Simulation summary

vdW-DF3-opt1 predicts that PNO (Cc) (ε_biax = -1.5% in the (001) plane) has a computed lowest direct bandgap of 5.716 eV.